First-principles data

Task: estimate the DFT (PBE) result for CsLiClBr in R3m, #160.
Answer: orientationally averaged effective hole mass (harmonic average) 1.478 m₀

Task: estimate the DFT (PBE) result for TaNbMn2Ru4 in R-3m, #166 (-1% biaxial strain in the (0001) plane).
Answer: a 4.337 Å, c-axis lattice parameter 21.62 Å, crystal density 11.15 g/cm3, ⟨dNN⟩ 2.660 Å, shortest Ru–X distance (X in the first shell) 2.659 Å and first-shell Ru bond distance (max.) 2.706 Å

Task: estimate the HSE06@PBE result for SnO2 in P3121.
Answer: theoretical smallest direct gap 3.265 eV
In experiments on SnO2 (tetragonal, P42/mnm), the band gap is 3.6 eV.

Q: What does WC give for HfZrCSe in R3m, #160 (+1.2% biaxial strain in the (0001) plane) (remark: doubtful: the smearing may have much effect on the result)?
A: The total density of states (TDOS) at EF is 0.237 states/eV per atom.

Q: What does DFT (PBEsol) give for SnGe in F-43m (-3% biaxial strain in the (001) plane)?
A: The density of electronic states g(E) within roughly 0.2 eV on either side of the Fermi level is 0.045 states/eV per atom, the strain energy per atom is 15.32 meV per atom and the average in-plane normal stress (+ tensile, − compressive) is -2.872 GPa.

Q: What does DFT (PBEsol) give for ordered Ga0.5Al0.5N in P3m1, #156 (P3m1 order with 50% unlike pairs)?
A: The a is 3.146 Å, the c-axis lattice parameter is 10.19 Å, the crystal density is 4.742 g/cm3 and the ⟨dNN⟩ is 1.909 Å.

Q: What does DFT (PBEsol) give for AlN (+1.5% biaxial strain in the (0001) plane)?
A: The minimum optical phonon frequency ω_min at the Γ point (imaginary modes negative) is 240.8 1/cm, the average high-frequency dielectric constant is 4.614, the zero-frequency electronic refractive index (directional average) is 2.148 and the optical birefringence (extraordinary minus ordinary) is 0.048.
Experiment gives unstrained AlN (P63mc) an electronic permittivity of 4.6. Experiment gives unstrained AlN (wurtzite, P63mc) a refractive index of 2.25 (at 400 nm).

Task: estimate the PBE+D3 result for Sn3C2Ge in Cm.
Answer: density of electronic states g(E) within roughly 0.4 eV on either side of the Fermi level 0.113 states/eV per atom

Task: estimate the DFT (PBEsol) result for orthorhombic BaCl2 in Pnma (+1.5% biaxial strain in the (100) plane, other dimensions held) (remark: without LO-TO splitting).
Answer: top zone-centre optical mode 196 1/cm

Q: What does r2SCAN meta-GGA give for Zn2SnSiO6 in R3, #146 (remark: doubtful)?
A: The orientationally averaged effective hole mass (harmonic average) is 2.110 m₀.

Q: What does DFT (PBE) give for ZrSiSe in P4/nmm, #129?
A: The incompressibility is 78 GPa.
Experimentally, it has a bulk modulus of 80 GPa (tetragonal P4/nmm, 298 K, Birch-Murnaghan fit, B0' = 16, high-pressure synchrotron XRD).

Q: What does PET-OMat-S (machine-learned potential) give for AgCuNiAl in F-43m, #216?
A: The minimum optical phonon frequency ω_min at the Γ point (imaginary modes negative) is 141.1 1/cm.